According to r²SCAN, the (110) surface plane of ordered TiGa₀.₅Al₀.₅ in Pmmm, No. 47 (6.9 Å film) has a theoretical energy band gap of 0.00 eV.

According to LDA (VWN), the (111) surface plane of L12 PdPt₃ (9.1 Å film) has a theoretical energy band gap of 0.00 eV.

At the GGA-PBEsol level, GeCSi₃ in Cm, No. 8 shows a theoretical energy band gap of 0.00 eV.

At the rev-vdW-DF2 level, a 2D form of WMoO₄Br₄ in Pm, No. 6 (2 layers) shows a theoretical energy band gap of 0.95 eV.